fluorite-type PtAl2 (space group Fm-3m) by PET-MAD-S 1.6 (machine-learned potential) => min. optical phonon freq. at Γ (imag. as negative) 231.8 cm⁻¹
NbP (space group I41md), -1% biaxial strain in the (110) plane by DFT (PBEsol) => min. optical phonon freq. at Γ (imag. as negative) 190.5 cm⁻¹
hexagonal WGe (tungsten germanide) (space group P-6m2, #187) by DFT (PBEsol) => min. optical phonon freq. at Γ (imag. as negative) 219.9 cm⁻¹
tetragonal Ga4Te (gallium telluride) (space group P-42_1c, #114) by PET-OMat-S (machine-learned potential) (remark: doubtful: it relaxed to a cell whose proportions differ from the given one's by over 8%) => min. optical phonon freq. at Γ (imag. as negative) -34.87 cm⁻¹
hexagonal Zr4InAlC2 (zirconium indium aluminum carbide) (space group P-6m2, #187) by SevenNet-0 (machine-learned potential) => min. optical phonon freq. at Γ (imag. as negative) 47.01 cm⁻¹
monoclinic Ga2Al4PAs5 (space group Cm, #8) by GFN1-xTB (tight binding) => min. optical phonon freq. at Γ (imag. as negative) 47.24 cm⁻¹
orthorhombic BiLaO3 (bismuth lanthanum oxide) (space group Pmm2, #25) by SevenNet-0+D3(BJ) (machine-learned potential) => min. optical phonon freq. at Γ (imag. as negative) -156.8 cm⁻¹
tetragonal IrCo2Ni intermetallic (space group P4/mmm, #123), under 16 GPa by DFT (PBE) => min. optical phonon freq. at Γ (imag. as negative) 136.2 cm⁻¹
orthorhombic Zn2MnGe2 (zinc manganese germanide) (space group Imm2, #44) by PET-OMat-S (machine-learned potential) => min. optical phonon freq. at Γ (imag. as negative) 24.74 cm⁻¹
trigonal KTlBr2 (potassium thallium bromide) (space group P-3m1, #164) by DFT (PBE) => min. optical phonon freq. at Γ (imag. as negative) 30.02 cm⁻¹, direction-averaged optical dielectric constant 3.341, orientationally averaged refractive index in the long-wavelength limit 1.828, birefringence Δn (ne − no) -0.015
orthorhombic Zr2GeSiO8 (space group Cmm2, #35) by rigid-ion Morse (force field) => min. optical phonon freq. at Γ (imag. as negative) 159.2 cm⁻¹
monoclinic Nb2S5 (niobium sulfide) (space group C2/m, #12) by SevenNet-l3i5 (machine-learned potential) => min. optical phonon freq. at Γ (imag. as negative) 43.35 cm⁻¹
orthorhombic In2Ga3TlSb6 (indium gallium thallium antimonide) (space group Pmm2, #25) by PET-OMat-S (machine-learned potential) => min. optical phonon freq. at Γ (imag. as negative) 24.93 cm⁻¹
rhombohedral In2S3 (indium sulfide) (space group R-3c, #167) by BLYP => min. optical phonon freq. at Γ (imag. as negative) 48.64 cm⁻¹
monoclinic Ga4Al2P3As3 (space group Cm, #8) by GFN1-xTB (tight binding) => min. optical phonon freq. at Γ (imag. as negative) 56.53 cm⁻¹
tetragonal CsRbClI (space group P4mm, #99), (001)-plane biaxial strain: -3.6% by DFT (PBEsol) => min. optical phonon freq. at Γ (imag. as negative) 22.27 cm⁻¹, direction-averaged optical dielectric constant 2.630, orientationally averaged refractive index in the long-wavelength limit 1.622, birefringence Δn (ne − no) -0.037
monoclinic HfNb7N8 (hafnium niobium nitride) (space group P2/m, #10) by PET-OMat-S (machine-learned potential) => min. optical phonon freq. at Γ (imag. as negative) -168.7 cm⁻¹
B2 RuAl, +2% biaxial strain in (111), no Poisson relaxation by rev-vdW-DF2 => min. optical phonon freq. at Γ (imag. as negative) 272.9 cm⁻¹
rhombohedral GeTe, (10-10)-plane biaxial strain: -2.4% by PET-OMAD-S (machine-learned potential) => min. optical phonon freq. at Γ (imag. as negative) 82.93 cm⁻¹
hexagonal GdYN2 (gadolinium yttrium nitride) (space group P-6m2, #187), under 5 GPa by PET-OMat-S (machine-learned potential) => min. optical phonon freq. at Γ (imag. as negative) 146.4 cm⁻¹
CoFeN2 (space group P-4m2), +1.6% biaxial strain in the (001) plane by PET-OMat-S (machine-learned potential) => min. optical phonon freq. at Γ (imag. as negative) 122.7 cm⁻¹
cubic AlPb2BiO6 (aluminum lead bismuth oxide) (space group Fm-3m, #225) by SevenNet-l3i5 (machine-learned potential) => min. optical phonon freq. at Γ (imag. as negative) -171.9 cm⁻¹
trigonal CdZn3S3Se (space group P3m1, #156), lattice parameters set to MgZn3S3Se values by PET-OMat-S (machine-learned potential) => min. optical phonon freq. at Γ (imag. as negative) 36.46 cm⁻¹
trigonal AlBN2 (space group P3m1, #156), (0001)-plane biaxial strain: -4.5% by DFT (PBEsol) => min. optical phonon freq. at Γ (imag. as negative) 293.8 cm⁻¹, direction-averaged optical dielectric constant 5.024
SrCaTi2O6 (space group I-42m) by DFT (PBEsol) => min. optical phonon freq. at Γ (imag. as negative) -81.90 cm⁻¹
orthorhombic WRe intermetallic (space group Cmmm, #65) by EAM (force field) => min. optical phonon freq. at Γ (imag. as negative) 112.9 cm⁻¹
fluorite-type SnO2 (space group Fm-3m) by DFT (PBE) => min. optical phonon freq. at Γ (imag. as negative) 295.0 cm⁻¹
ε-CoSi by PET-OMat-S+D3(BJ) (machine-learned potential) => min. optical phonon freq. at Γ (imag. as negative) 198.6 cm⁻¹
InGaS2 (indium gallium sulfide), freestanding sheet, both in-plane lattice constants changed by +1% by MACE-MPA-0 (machine-learned potential) => min. optical phonon freq. at Γ (imag. as negative) 58.32 cm⁻¹
tetragonal SnSi4C5 (space group I-4, #82) by r2SCAN meta-GGA => min. optical phonon freq. at Γ (imag. as negative) 232.9 cm⁻¹, direction-averaged optical dielectric constant 7.189, orientationally averaged refractive index in the long-wavelength limit 2.681, birefringence Δn (ne − no) 0.012
tetragonal SbAlP2 (space group P-4m2, #115) by MACE-MPA-0 (machine-learned potential) => min. optical phonon freq. at Γ (imag. as negative) 81.35 cm⁻¹
trigonal BAlAsN (space group P3m1, #156) by PET-OMat-S (machine-learned potential) => min. optical phonon freq. at Γ (imag. as negative) 137.9 cm⁻¹